Calculated properties

formula; space group; theory; direct–fundamental bandgap difference ΔE_g (PBEsol-1/2) [eV]
rhombohedral ThBaN2; R-3m, rhombohedral; PBEsol-1/2; 0.00